First-principles data

Crystal; Space group; System; Theory; Near-Fermi-level density of states (DOS, window half-width ≈ 0.4 eV) [states/eV per atom]
La2Pd3Ga4Sn; P-4m2; neutral H interstitial, 30-atom cell; HSE03; 0.429